Simulation summary

PBEsol on r2SCAN+rVV10 geometries run on freestanding polar orthorhombic (Pmn2_1) HfO2 (011) slab with 5 cation layers, indexed on a 3.4 × 5.1 × 3.8 Å cell, in-plane lattice relaxed, with areas as cut, bare, faces named by its polarization as cut (remark: not checked against measurements) finished: polymorph energy of the bulk from which the slab was cut, measured from the monoclinic (P21/c) bulk = 115.1 meV per cation
one-shot HSE06 on r2SCAN+rVV10 orbitals and geometries run on isolated slab with 5 metal-atom layers built from bulk Fm-3m ZrO2 in the (100) orientation, bare slab, symmetry preserved (remark: not checked against measurements) finished: polymorph energy of the bulk from which the slab was cut, measured from the monoclinic (P21/c) bulk = 174.4 meV per cation
LDA on r2SCAN+rVV10 geometries run on a free-standing (110) film of 6 cation layers cut from tetragonal (P42/nmc) Hf0.5Zr0.5O2, indexed on a 3.6 × 3.6 × 5.2 Å cell, Hf and Zr in alternate planes, with 1 × (3 O replaced by 2 N) on each face per 26 Å² cell (remark: not checked against measurements) finished: polymorph energy of the bulk from which the slab was cut, measured from the monoclinic (P21/c) bulk = 84.7 meV per cation